Calculated properties

We ran DFT (PBEsol) on Si on the Al site (10-fold site) in Al₄CuRu in R3̄m (1 of 16 replaced) and found that its a-axis lattice constant is 4.008 Å, its cell length c is 20.64 Å, its mean distance between the dopant and its 10 nearest neighbours is 2.734 Å and its relative change in volume per atom is -1.744 %.
When a (112̄0)-oriented Al₄P₃As surface in R3m (3.9 Å slab) is calculated with DFT (PBE), the mean nearest-neighbour distance is 2.320 Å, the slab thickness d between the centres of the outermost atoms is 2.632 Å and the shortest interatomic contact is 2.300 Å.
We ran DFT (PBEsol) on a (0 0 1)-oriented CrB-type NiB surface (10.4 Å slab) and found that its vacuum work function is 5.3 eV.
When AlCuRhNi in Pmm2 is calculated with PET-OMat-S (machine-learned potential), the enthalpy of mixing ΔH_mix from the Pmm2 end members Ni₂CuAl and Rh₂CuAl is 32.37 meV atom⁻¹.
We ran DFT (PBE) on neutral O in an interstitial position in face-centered cubic Pd (27-atom supercell) and found that its largest host-atom relaxation distance is 0.220 Å.
When a neutral Ge vacancy (site 4 of 6) in SnSi5Ge6 in Cm (36-atom cell) is calculated with HSEsol, the net spin magnetisation per cell is 1.991 Bohr magnetons and the largest atomic spin magnetic moment is 0.134 Bohr magnetons.
We ran DFT (PBE) on the (001) surface of rock-salt HfC in Fm-3m (7.0 Å film) and found that its vacuum work function is 3.9 eV. In the lab, HfC (Fm-3m) shows a work function of 4 eV.
When a neutral O vacancy defect (site 2 of 3) in GeSi₃O₈ in Cmmm (24-atom supercell) is calculated with DFT-LDA, the calculated maximum bandgap in the neighbourhood of the Fermi energy is 2.863 eV and the calculated ε(lowest unoccupied) − ε(highest occupied) is 2.863 eV.
When Mg on the In site in In₂GeSiO₇ in Cm (x_Mg = 25%) is calculated with DFT (PBEsol), the a-axis lattice constant is 6.511 Å, the unit cell dimension b is 8.756 Å, the cell length c is 4.854 Å, the mean distance between the dopant and its 6 nearest neighbours is 2.119 Å and the relative change in volume per atom is -1.372 %.
We ran PBE+rVV10L on an ultrathin sheet of NbSeTe in P6₃mc (3 layers thick) (remark: doubtful) and found that its vacuum work function is 5.1 eV.
When S on the N site (next to 3 Ge) in Ge₃Si₃N₈ in P6̄ (1 of 16 replaced) is calculated with SevenNet-0+D3(BJ) (machine-learned potential), the ΔE_sub is 1.5 eV.
When neutral Hf on the Ti site in NbTi₂HfN₄ in P1̄ (supercell size: 32 atoms, reference: pure elements) is calculated with PET-OMAD-S (machine-learned potential), the formation enthalpy is 0.0 eV.
We ran DFT (PBEsol) on a (0 0 1)-oriented δ-TiN surface (4.2 Å slab) and found that its DOS within ~0.2 eV of EF is 0.552 states/eV per atom.
When an ultrathin sheet of CrSeTe in P3m1 (1 ML) is calculated with rev-vdW-DF2, the magnetic moment per atom is 0.8 μ_B/atom.
When the (001) surface of Ti2MoSi6 in C222 (13.0 Å film) is calculated with DFT (PBEsol), the E_surf is 2.2 J m-2.
When a (100) slab of WP (~11 Å thick, outermost P replaced by C) is calculated with DFT-LDA, the vacuum work function is 5.4 eV.
When SnPb₂S₂Se in Cm is calculated with DFT (PBE), the enthalpy of formation is -0.5 eV per atom.
When Cd on the Zn site (site 1 of 2) in SnHfZn₂O₆ in R3 (1 of 8 replaced) is calculated with DFT (PBE), the a-axis lattice constant is 5.371 Å, the mean distance between the dopant and its 3 nearest neighbours is 2.184 Å and the relative change in volume per atom is 1.120 %.
When PtSnS₄ in P2/m is calculated with PET-OMat-S+D3(BJ) (machine-learned potential), the enthalpy of formation is -0.5 eV per atom.
When the (001) surface of bcc Fe in Im-3m (15.6 Å film) is calculated with MEAM (force field), the E_surf is 2.5 J m-2. In the lab, Fe (δ, Im-3m) shows a mean surface energy of 2.08 J/m² (solid at melting point).
When Zn₂CdMgO₄ in R3m is calculated with DFT (PBEsol), the enthalpy of formation is -1.6 eV per atom.
We ran DFT (PBE) on Sr₄TeSe₃ in Pm3̄m and found that its enthalpy of formation is -2.0 eV per atom.
When an ultrathin sheet of PTeAsSe₂ in Cm (1 ML) is calculated with HSE06@PBE, the calculated direct band gap is 0.775 eV.
We ran DFT (PBEsol) on Ga₂Al₂PAs₂Sb in P2 and found that its electron effective mass m* is 0.09 m0.
We ran DFT (PBE) on a (1 0 0)-oriented Al₃P₂As surface in Pmn2₁ (3.9 Å slab) and found that its mean nearest-neighbour distance is 2.326 Å, its slab thickness d between the centres of the outermost atoms is 2.606 Å and its shortest interatomic contact is 2.300 Å.
When a (0 1 0)-oriented CuAl₂ surface in Cmcm (11.7 Å slab) is calculated with DFT (PBEsol), the vacuum work function is 4.5 eV.
We ran DFT-LDA on SnAlCuO₄ in Imma and found that its cell volume per atom is 11 Å³/atom.
When a (1 0 0)-oriented AlAgCo₄Ti₂ surface in Cmmm (6.0 Å slab) is calculated with DFT (PBE) (remark: doubtful: it includes the strain energy of another functional's geometry), the E_surf is 2.2 J m-2.
We ran DFT (PBE) on a (0 1 0)-oriented In₄NPAs₂ surface in Cm (8.3 Å slab) and found that its mean nearest-neighbour distance is 2.377 Å, its slab thickness d between the centres of the outermost atoms is 7.194 Å and its shortest interatomic contact is 2.106 Å.
When the (1 1 1) surface of auricupride (Cu₃Au) (8.6 Å slab) is calculated with MS2 (remark: doubtful: it includes the strain energy of another functional's geometry), the E_surf is 1.5 J m-2.
When Zr on the Ta site in TaTiSr₂O₆ in I4/m (1 of 4 replaced) is calculated with DFT (PBEsol) (remark: doubtful), the ΔE_sub is -1.5 eV.
When the (110) surface of chalcopyrite BeSiAs2 in I-42d (11.3 Å film) is calculated with r2SCAN meta-GGA, the mean nearest-neighbour distance is 2.263 Å, the slab thickness d between the centres of the outermost atoms is 9.961 Å and the shortest interatomic contact is 2.202 Å.